- chlorine-on-oxygen substitutional defect in amorphous indium-gallium-zinc oxide (In:Ga:Zn molar ratio of 5:1:6), Fermi energy set to the CBM, with respect to ½Cl2 and ½O2: HISS (remark: a learned potential made the glass; not checked against measurements; the sites that gave a value needn't be typical; some sites trap no further electrons; some of its traps are shallow in r2SCAN, and may ionise in a larger cell) standard deviation of the defect formation energy across sites (q = -1) 0.63 eV
- SiH overlayer on tetragonal MoSi2(110) (mixed Mo/Si termination), surface cell area 1.25 nm²: RPBE//rev-vdW-DF2 (remark: not checked against measurements) E_f per adsorbate at 0.8 nm⁻² (average, referenced to SiH4(g) and H2(g)) -0.41 eV, E_f per adsorbate at 2.4 nm⁻² (average, referenced to SiH4(g) and H2(g)) -0.29 eV, E_f per adsorbate at 5.6 nm⁻² (average, referenced to SiH4(g) and H2(g)) -0.29 eV, E_f per adsorbate at 8.0 nm⁻² (average, referenced to SiH4(g) and H2(g)) -0.24 eV, E_f per adsorbate at 12.0 nm⁻² (average, referenced to SiH4(g) and H2(g)) -0.16 eV, E_f per adsorbate at 12.8 nm⁻² (average, referenced to SiH4(g) and H2(g)) -0.06 eV
- OH-terminated amorphous Ta2O5 (4.7 OH nm⁻²), inhibitor layer of (dimethylamino)trimethylsilane (bound by SiMe3(NMe2) + H* → SiC3H9* + C2H7N), 1.27 nm² supercell: HSE06-D3(BJ)//r2SCAN+rVV10 (remark: r2SCAN+rVV10 missed its lab check on layers' densities and losses; one patch of a glass that a learned potential made; the slab has a lower form) stepwise reaction energy per added molecule for a coverage increase from 0 to 0.8 molecules/nm² -1.30 eV, stepwise reaction energy per added molecule for a coverage increase from 0.8 to 1.6 molecules/nm² -1.35 eV, stepwise reaction energy per added molecule for a coverage increase from 1.6 to 2.4 molecules/nm² -1.22 eV, stepwise reaction energy per added molecule for a coverage increase from 2.4 to 3.1 molecules/nm² -1.21 eV, stepwise reaction energy per added molecule for a coverage increase from 3.1 to 3.9 molecules/nm² -0.65 eV, stepwise reaction energy per added molecule for a coverage increase from 3.9 to 4.7 molecules/nm² 1.77 eV
- aq. reaction producing SiH2F(OH) + GeH(GeH3)3 from HF + Ge(GeH3)3(SiH2OH), undissociated species, c = 1 mol/L, pure H2O as implicit solvent only: ωB97M-V/C-PCM//B3LYP-D4 (remark: checked against only a few measurements) Gibbs free energy change for the reaction at 25 °C -125.3 kJ mol⁻¹
- clean surface of InGaZnO4 in the amorphous phase, C atom (bonded to 3 H and C; 0.7 Å above the adsorbate-free surface's top heavy atom) of intact adsorbed AlEt3, adsorbed at a surface density of 0.86 × 10¹⁴ per cm²: HSE06 ΔSCF on r2SCAN+rVV10 geometries (remark: not checked against measurements; one small patch, and a learned potential made the glass; at best metastable, as a reacted form is lower) C 1s core-level shift (CLS) referenced to the C atom with 3 H and one C as neighbors in an isolated triethylaluminum (TEA) molecule 0.73 eV
- gas-phase ion-pair formation e⁻ + WCl5(OMe2) → WCl4(OMe2)⁺ + Cl⁻ + e⁻: PBE0-D3(BJ)//ωB97X-D3(BJ) (remark: not checked against measurements) thermodynamic energy threshold E_thr at 0 K 6.64 eV
- OH-terminated amorphous SiO2 (4.1 OH nm⁻²), reaction Ru(acac)2(CO)2 → Ru(acac)2(CO)* + CO (Ru(acac)2(CO)2 = bis(acetylacetonato)dicarbonylruthenium) at a full inhibitor layer of bis(dimethylamino)dimethylsilane (bound by SiMe2(NMe2)2 + H* → SiC4H12N* + C2H7N; 2.1 per nm²), less one molecule per cell,, 1.45 nm² periodic slab, gas held at 10 Pa: transition-state theory on r2SCAN+rVV10 (remark: not checked against measurements; an unconfirmed saddle; one patch of a glass that a learned potential made; the reference layer relaxed to a lower form; the slab has a lower form; with estimated vibrations) log10(net TOF / s⁻¹) at 150 °C, without competing reactions -21.0, log10(net TOF / s⁻¹) at 250 °C, without competing reactions -17.7, log10(net TOF / s⁻¹) at 350 °C, without competing reactions -15.5
- aluminum–bismuth neutral-atom pair in isolation, lowest state found, classical two-body scattering using the repulsive portion of V(R), COM collision energy: scalar-relativistic ωB97M-V (remark: not checked against measurements) transport cross-section σ_tr at E = 100 eV 4.23 Å², transport cross-section σ_tr at E = 300 eV 2.59 Å², transport cross-section σ_tr at E = 1000 eV 1.36 Å², transport cross-section σ_tr at E = 3000 eV 0.677 Å²
- amorphous In-Ga-Zn oxide (In:Ga:Zn = 1:1:4), O atom (neighbours Zn at 1.88 Å (which has 3 O), Zn at 2.11 Å (4 O), In at 2.15 Å (6 O), In at 2.21 Å (6 O); 2.75 Å from the defect) at an O vacancy holding one H (charge +1; as H on metal; the missing O was bonded to 1 Ga and 2 Zn; nearest metals Zn at 1.9 Å, Ga at 1.9 Å, Zn at 2.3 Å, Zn at 3.5 Å and In at 3.6 Å): LAK ΔSCF on r2SCAN geometries (remark: not checked against measurements; a learned potential made the glass; without the cell's charged background, about 0.2 eV higher per unit of positive charge) ΔE_B(O 1s) with respect to the pristine-film O average 0.44 eV
- rutile TiO2 (P42/mnm), F on O's site, charge 0, spin 1/2, about Cs symmetry, nucleus: Ti with 6 O at 1.92 to 2.00 Å, 3.5 Å from the atom with the most spin: HSE06 (remark: hardly checked against measurements for such a metal; the orbital term is left out, and may be large) ⁴⁷Ti anisotropic hyperfine coupling b (A∥ = a + 2b) -0.52 MHz
- single SnSe sheet adopting the SnS crystal structure, at +4% strain along the armchair axis with the other axis held, in a form with no polar shift, on the polar form's lattice: PBEsol (remark: not checked against measurements) total energy with respect to the polar structure 16.97 meV per 4-atom cell
- 4H-SiC (P63mc), C on Si's site next to F on C's site, 4H polytype, charge +3, Cs symmetry: r2SCAN ⟨d(C–C)⟩ over 3 C neighbors of the defect C 1.524 Å, average distance between the defect F atom and 2 neighboring Si atoms 1.925 Å, net spin magnetic moment 0 μB
- amorphous SiO2 on amorphous InGaZnO4, Zn atom (bonded to 4 O at 1.93 to 2.13 Å; 4.1 Å from the defect's centre; 3.2 Å into the amorphous InGaZnO4 from the interface) at a Ga vacancy with added H (charge 0; 2.8 Å into the amorphous InGaZnO4 from the interface) in a stack: HSE06 ΔSCF (remark: atoms' shifts narrowly missed their lab check; one small model of the interface; includes a wider rearrangement of the stack) Zn 2p binding energy shift relative to the average inside the defect-free amorphous InGaZnO4 0.42 eV
- unimolecular decomposition PO2H⁻ → H⁻ + PO2 in vacuum: ωB97M-V//ωB97X-D3(BJ) (remark: not checked against measurements) ΔE of dissociation at 0 K 3.84 eV
- reaction Pd(OH)2(g) + e⁻ → Pd(OH)(g) + OH⁻(g): CCSD(T)//ωB97X-D3(BJ) (remark: not checked against measurements) thermodynamic energy threshold E_thr at 0 K 0.72 eV
- Cl atom loss from gaseous CuCl(OH) to form Cu(OH): CCSD(T)//ωB97X-D3(BJ) (remark: not checked against measurements) dissociation energy at 0 K 2.98 eV